Within r2SCAN, Cd4Te3S (#221) is found to have a calculated density of 6.809 g/cm3, a mean nearest-neighbor separation of 2.976 angstrom, a lattice constant a of 5.952 angstrom, a mean Te–neighbor distance (6 nearest neighbors) of 2.976 angstrom and a mean S–neighbor distance (6 nearest neighbors) of 2.976 angstrom.